Simulation summary

DFT-r2SCAN run on (100) Pb surface (space group Fm-3m), Pb-terminated, with Pb beneath finished: workfunction = 3.9 eV [expt.: work function 4.01 eV ((100) face)]